RPBE+D4 predicts that Cu(111) under a methylated silica monolayer that faces it with 4 Si–H groups per Si8O12 cell (low-k dielectric model) (remark: not checked against measurements; an idealized interface) has a work of adhesion of the interface of 0.348 J m⁻².

DFT (PBEsol) predicts that the Al-terminated θ-CuAl2(110) / CsCl-type RhAl(110) junction (listed from the bottom up, matched at 5:8 surface cells, strained by up to 0.4%, each crystal's close-packed rows turned from the last one's by 22°) (remark: the same calculation in r2SCAN missed its lab check; an idealized interface) has an interfacial work of adhesion between the CuAl2 underlayer and the RhAl overlayer of 2.51 J m⁻².